Computed values

Compound & Space group & Functional & Formation energy from the elements [eV/atom] \\
\hline
Be₃HgTe₂S₂ & Cmm2 & MACE-MPA-0 (machine-learned potential) & -0.42 \\